DFT results

reaction HI* → H* + I* on Ru(0001) precovered with 1.9 (MeCp) per nm², 1.59 nm² cell by r²SCAN+rVV10//rev-vdW-DF2 (remark: the same calculation in rev-vdW-DF2 missed its lab check on clean surfaces' barriers; the clean surface's value is doubtful; the clean surface's cell may differ in width) -> E_TS(covered) − E_TS(clean), both relative to the gas phase 0.23 eV